Calculated properties

reconstructed hydroxylated hexagonal La2O3(0001) with OH groups after adsorption of 6.7 HF/nm², surface area of 1.20 nm² per cell by RPBE//r²SCAN+rVV10 (remark: a rebuilt layer, which a real surface needn't reach) => shift of the vacuum level from the unmodified surface (against the potential deep in the slab) 1.01 eV